DFT results

At the RPBE at r2SCAN's lattice level, the Sn-C pair (Sn_Si–C_O) in alpha-quartz SiO2 (P3221) (charge -1, C1 symmetry, local vibrational mode: the only one, mainly a stretch of Si-C, in a phonon gap) (remark: its lab check passed, but had no case like this) shows a wave number within the harmonic approximation of 913 cm⁻¹. At the PBEsol level, the band of the symmetric C-H stretch of CH3 bonded to Ge (one mode per cell) at the reacting site after the step SiH3CH3(g) → SiH3* + CH3* (at neighbouring atoms of two dimers in one row (bare Ge and bare Ge)) on otherwise H-passivated Si(001)-(2×1) surface (cell area 2.4 nm²) (remark: the product may have lower forms) shows a wave number (harmonic) of 2959 cm⁻¹.